Computed values

Compound & Space group & Method & Result \\
\hline
Ge$_{2}$VO$_{6}$ & No. 15 & r2SCAN+U with independent particles and r2SCAN+U's gap, at long wavelengths & zero-frequency birefringence at the independent-particle level 0.115; static refractive index in the independent-particle approximation 2.08 \\
(010)-oriented Ga$_{2}$Co$_{3}$Ge surface & No. 65 & DFT (r2SCAN) & surface energy γ 1.42 J/m2 \\